DFT results

| Formula | System | Functional | Remark | Top optical phonon [cm-1] |
|---|---|---|---|---|
| CaF2-type cobalt disilicide | +2% uniaxial strain along [111] | DFT (PBE) | without LO-TO splitting | 330 |